DFT results

* YTiPt4Al2 (space group P-6m2): DFT-HSE06 calculated band gap E_g 0.00 eV